Simulation summary

Calculations on the point defect As_Se (site 2 of 3) in monoclinic BaSrGeSe4 (P2_1/m, no. 11) (site fraction 1/16) with HSE06 yield a lattice parameter a of 7.117 angstrom, a cell parameter along the b axis of 7.095 angstrom, a c-axis lattice parameter of 8.871 angstrom, an average distance from the dopant site to its nearest neighbor of 2.391 angstrom and a relative change in volume per atom of 0.056 %.

Calculations on orthorhombic Ru5Si3 (Pbam, no. 55) with HISS yield an electronic DOS in a window of about ±0.4 eV centered on the Fermi energy of 0.369 states/eV per atom.

Calculations on a neutral Rh vacancy in Sr2Rh3Sn (R-3m) (24-atom cell) with HSE06 yield an electronic DOS in a window of about ±0.4 eV centered on the Fermi energy of 0.408 states/eV per atom.

With PET-OMat-S (machine-learned potential), we obtain for tetragonal NbSe4 (P4/mcc, no. 124) an E_f of -0.5 eV atom⁻¹.